DFT results

Within r²SCAN+rVV10, B11 AgZr ((100) in-plane biaxial strain of -1%) is found to have a density of states within about 0.2 eV of the Fermi level of 0.540 states/eV per atom and a mean Fermi velocity of 4.996 10⁵ m/s. CdS2Sn [P4mm] (pressurized to 0.5 GPa) was studied in PBEsol (remark: doubtful), where its density of states within about 0.2 eV of the Fermi level equals 0.172 states/eV per atom.